First-principles data

Task: estimate the r²SCAN result for the TlTaS3(0 0 1) surface in Pnma, orthorhombic (terminated by S over Tl).
Answer: computed energy gap at the surface 0.72 eV